formula	system	functional	remark	enthalpy relative to AbA BcB stacking [meV per unit cell]
a bilayer of MoSSe (Se-Mo-S from the bottom) on MoSSe (S-Mo-Se from the bottom) midway between AbA BcB and AbA CaC stacking	under a vertical pressure of 1 GPa, sites lettered from the bottom, anions in capitals	HSE06-D3(BJ) on r2SCAN+rVV10 geometries	not checked against measurements; sensitive to the layer spacing, which this method didn't relax	32.36